Simulation summary

* amorphous ternary oxide containing gallium and zinc in a mole ratio of 1 to 1, O atom (bonded to 1 Ga and 3 Zn; 2.97 Å from the defect) at an O vacancy holding one H (charge +1; as H on metal; the missing O was bonded to 1 Ga and 3 Zn; nearest metals Zn at 1.7 Å, Zn at 1.8 Å, Zn at 2.6 Å, Ga at 3.2 Å and Ga at 3.2 Å): LAK on r2SCAN geometries (remark: such values missed their lab check; a learned potential made the glass; includes a lasting rearrangement of the glass) ¹⁷O C_Q 1.65 MHz
* arsenic–mercury neutral-atom pair in isolation, lowest-lying state found, measured from the free-atom dissociation limit: scalar-relativistic LDA (remark: not checked against measurements) two-body interaction energy at 1.4 Å separation 34.12 eV, two-body interaction energy at 1.5 Å separation 21.48 eV, two-body interaction energy at 1.6 Å separation 13.34 eV, two-body interaction energy at 1.8 Å separation 4.707 eV, two-body interaction energy at 2 Å separation 1.253 eV, two-body interaction energy at 2.2 Å separation 0.057 eV